Calculated properties

compound & symmetry & system & functional & remark & result \\
\hline
Ni2Al3 & P-3m1 & Sn on Al's site, the lowest of the inequivalent sites & RPBE on r2SCAN geometries & not checked against measurements & solution energy of Sn relative to bulk Sn and bulk Al 0.72 eV \\
pre-reaction complex of the gas-phase protolysis Zn(C2H5)(NH2) + NH3 → Zn(NH2)2 + C2H6 & - & singlet & ωB97M-V//ωB97X-D3(BJ) & not checked against measurements & enthalpy change from the free reactants at 298 K -42.7 kJ/mol \\
Si adatom on the Al-terminated Al3Ti(110) surface & - & 1.4 Si atoms/nm², most stable site & rev-vdW-DF2 & metastable, as a structure with a displaced host atom lies lower & maximum displacement of the host atoms 0.41 Å; elastic energy of the host crystal 0.40 eV \\
Pt2Al3 & P-3m1 & free-standing 0.44 nm thick (10-10) film, 4 atomic layers, both faces Al-terminated & PBEsol + non-self-consistent spin-orbit coupling on rescaled r2SCAN geometries & - & electronic density of states at the Fermi energy, N(E_F) 0.319 states/(eV atom) \\
Gd-doped antipolar orthorhombic Pbca HfO2 with 12.5% Gd on the cation sites and 3.12% charge-compensating O vacancies on the O sites & - & clamped to the polar phase's (111) plane at 0% biaxial strain, in its own lowest orientation, one quasi-random Hf28Gd4O62 cell & r2SCAN+rVV10 & not checked against measurements; 4f levels left out & calculated E_gap (counting any defect levels) 4.31 eV \\
amorphous Ga-Zn-O with Ga:Zn = 1:2 & - & O atom (neighbours Zn at 1.94 Å (which has 3 O), Ga at 1.95 Å (4 O), Zn at 2.02 Å (4 O), Zn at 2.14 Å (5 O); 3.47 Å from the defect) at an O vacancy (charge +2; the missing O was bonded to 1 Ga and 3 Zn; nearest metals Zn at 2.3 Å, Zn at 2.4 Å, Zn at 2.7 Å, Ga at 3.0 Å and Ga at 3.5 Å) & HSE06 ΔSCF on r2SCAN geometries & not checked against measurements; a learned potential made the glass; without the cell's charged background, about 0.2 eV higher per unit of positive charge & O 1s binding energy relative to the average for oxygen in the defect-free film 0.41 eV \\
the gas-phase insertion B(CH3)3 + GeH2 → CH3B(CH3)GeH2CH3 & - & - & ωB97X-D3(BJ) & - & length of the first reactant's boron–carbon bond undergoing reaction 1.58 Å; first-reactant Mayer bond order for the B–C bond that undergoes reaction 1.19; Hirshfeld partial charge on the B atom of the first reactant 0.20 e \\
amorphous Ga-Zn oxide (Ga:Zn = 1:5) & - & Zn atom (bonded to 4 O; to 5 O without the defect; 2.00 Å from the defect) at an O vacancy with one H 2.3 Å away (charge -1; as H on metal; the missing O was bonded to 1 Ga and 3 Zn; the metals nearest to the vacant site are Zn at 1.3 Å, Ga at 1.5 Å, Zn at 2.0 Å, Zn at 2.4 Å and Zn at 3.5 Å) & DFT (r2SCAN) & not checked against measurements; a learned potential made the glass; metals trap two of the electrons, and in HSE06 such forms are almost never as stable as charge +1; without the cell's charged background, about 0.2 eV higher per unit of positive charge; with the core hole its sign may differ & Zn 1s binding energy shift without final-state effects, relative to the Zn average in the defect-free film 0.44 eV; initial-state chemical shift of the Zn 1s XPS binding energy from the same atom's defect-free value 0.61 eV \\